compound & symmetry & functional & formation energy per atom [eV/atom] \\
\hline
CsIn$_{2}$Sn$_{2}$Br$_{7}$ & Imm2 & r2SCAN+rVV10 & -0.97 \\
Rb3Mn2O8 & R-3m & r2SCAN+U & -1.55 \\
BaPuF$_{5}$ & P4/mmm & r2SCAN+U & -4.21 \\
C$_{22}$H$_{12}$N$_{6}$NiS$_{4}$ & P$\bar{1}$ & r2SCAN+rVV10 & 0.10 \\
SrPt4Sn & F-43m & r2SCAN & -0.59 \\
LaPaPt$_{2}$Ge$_{2}$ & P$\bar{3}$m1 & r2SCAN & -1.10 \\
C13H11N3O2Os & P-1 & r2SCAN+rVV10 & -0.12 \\
YSc$_{5}$P$_{6}$ & C2/m & r2SCAN & -1.71 \\
La6Rh2O & P21/c & r2SCAN & -1.07 \\
Pb6O(BO3)3F & Pbcm & r2SCAN & -1.89 \\
CuCoS$_{2}$ & P2$_{1}$/m & r2SCAN & -0.39 \\
K$_{2}$OsO$_{3}$ & P6$_{3}$/m & r2SCAN & -1.44 \\
YMgZnIn & F$\bar{4}$3m & r2SCAN & -0.36 \\
AgZnRuF$_{6}$ & P$\bar{3}$1c & r2SCAN & -1.92 \\
tetragonal Li4RhPdTl2 & P-4m2 & r2SCAN & -0.32 \\
BaSr$_{3}$Ni$_{2}$ & C2/m & r2SCAN+rVV10 & 0.03 \\
Sc$_{8}$Ni$_{2}$Zn & C2/m & r2SCAN & -0.19 \\
ammonium dithiocarbamate & Cc & r2SCAN+rVV10 & -0.26 \\
RuPd3In4 & P4/mmm & r2SCAN & -0.44 \\
KSrScBr$_{6}$ & P$\bar{3}$1c & r2SCAN+rVV10 & -2.10 \\
KLaP2S6 & P21/c & r2SCAN & -1.20 \\
K2USnO6 & Fm-3m & r2SCAN & -2.56 \\
SrCaAu$_{10}$ & Pmmm & r2SCAN & -0.46 \\
CePt$_{2}$In$_{2}$ & P2$_{1}$/m & r2SCAN & -0.91 \\